Simulation summary

| compound | symmetry | functional | density [g/cm³] | energy above competing phases [meV/atom] | cohesive energy [eV/atom] |
|---|---|---|---|---|---|
| K2P3 | Fmmm | r²SCAN+rVV10 | 2.03 | -34 | 3.06 |